First-principles data

Crystal	Space group	Method	Mean atomic volume [Å^3/atom]
trigonal YScTe2	P-3m1	r2SCAN+rVV10	27.3
orthorhombic Mg2Ir2Zn	Immm	DFT (r2SCAN)	16.9